DFT results

YAl2Ge2 in P-3m1 (r2SCAN structure) was studied in LAK + Boltzmann transport with a constant relaxation time (remark: the same calculation in r2SCAN missed its lab check on Hall coefficients for a constant mean free path; so anisotropic that a polycrystal's value can lie far from the mean), where its weak-field ordinary Hall coefficient at 295 K with the magnetic field along the a axis equals -2.69 ×10⁻¹⁰ m³/C, its low-field ordinary Hall coefficient R<sub>H</sub> at 295 K for B ∥ c equals -1.64 ×10⁻¹⁰ m³/C and its low-field ordinary Hall constant at 295 K, averaged over field directions (positive if hole-like) equals -2.34 ×10⁻¹⁰ m³/C.

MgCu<sub>4</sub>In in F-43m, cubic (cell and coordinates from the r²SCAN meta-GGA) was studied in HSE06 + Boltzmann transport with a constant relaxation time (remark: the same calculation in r2SCAN missed its lab check on Hall coefficients for a constant mean free path; the mean Hall coefficient's sign depends on the scattering that is assumed), where its ordinary R<sub>H</sub> (295 K, B → 0) equals -0.149 ×10⁻¹⁰ m³/C.

CsCl-type RhBe (cell and coordinates from the r²SCAN meta-GGA) was studied in r2SCAN with spin–orbit coupling + Boltzmann transport with a constant relaxation time (remark: the same calculation in r2SCAN missed its lab check on Hall coefficients for a constant mean free path), where its ordinary R<sub>H</sub> (295 K, B → 0) equals 1.13 ×10⁻¹⁰ m³/C.

Within r2SCAN + Boltzmann transport with a constant relaxation time, tetrapalladium sulfide in P-42<sub>1</sub>c, tetragonal (cell and coordinates from the r²SCAN meta-GGA) (remark: this method missed its lab check on Hall coefficients for a constant mean free path; the mean Hall coefficient's sign depends on the scattering that is assumed) is found to have a weak-field ordinary Hall coefficient at 295 K with the magnetic field along the a axis of 2.46 ×10⁻¹⁰ m³/C, a low-field ordinary Hall coefficient R<sub>H</sub> at 295 K for B ∥ c of -5.10 ×10⁻¹⁰ m³/C and a low-field ordinary Hall constant at 295 K, averaged over field directions (positive if hole-like) of -0.059 ×10⁻¹⁰ m³/C.

β-RhBi<sub>2</sub> (r²SCAN geometry, a < b < c setting) was studied in r2SCAN with spin–orbit coupling + Boltzmann transport with a constant relaxation time (remark: the same calculation in r2SCAN missed its lab check on Hall coefficients for a constant mean free path; without dispersion, so weakly bound layers or chains may lie too far apart; a component's sign depends on the scattering that is assumed), where its low-field ordinary Hall constant at 295 K, averaged over field directions (positive if hole-like) equals 13.7 ×10⁻¹⁰ m³/C.

Within HSE06 + Boltzmann transport with a constant relaxation time, molybdenum diarsenide in C2/m, monoclinic (r2SCAN-relaxed structure, b < c < a) (remark: the same calculation in r2SCAN missed its lab check on Hall coefficients for a constant mean free path; a component's sign depends on the scattering that is assumed; so anisotropic that a polycrystal's value can lie far from the mean) is found to have a low-field ordinary Hall constant at 295 K, averaged over field directions (positive if hole-like) of -1.25 ×10⁻¹⁰ m³/C.

YAg in Pm-3m, cubic was studied in PBEsol + Boltzmann transport with electron-phonon scattering (remark: the same calculation in r2SCAN missed its lab check on Hall coefficients for a constant mean free path), where its ordinary R<sub>H</sub> (295 K, B → 0) equals 1.80 ×10⁻¹⁰ m³/C and its phonon-limited Hall mobility μ<sub>H</sub> at 295 K equals 10 cm²/Vs.

K2Ni12As7 in P-6 (r2SCAN structure) was studied in PBEsol + Boltzmann transport with a constant relaxation time (remark: the same calculation in r2SCAN missed its lab check on Hall coefficients for a constant mean free path; the mean Hall coefficient's sign depends on the scattering that is assumed; so anisotropic that a polycrystal's value can lie far from the mean), where its weak-field ordinary Hall coefficient at 295 K with the magnetic field along the a axis equals -2.94 ×10⁻¹⁰ m³/C, its low-field ordinary Hall coefficient R<sub>H</sub> at 295 K for B ∥ c equals 4.47 ×10⁻¹⁰ m³/C and its low-field ordinary Hall constant at 295 K, averaged over field directions (positive if hole-like) equals -0.474 ×10⁻¹⁰ m³/C.